Simulation summary

1. Ba3TiIr2O9 in P63/mmc, hexagonal: r2SCAN meta-GGA magnetisation 0.12 T, spin polarisation at Fermi level -95 %
2. PtGeO4 in P2/m, monoclinic: r2SCAN meta-GGA hole mass (at 4° from [10−1]) 0.97 m_e, hole mass (along b) 2.0 m_e, hole mass (at 5° from [101]) 2.2 m_e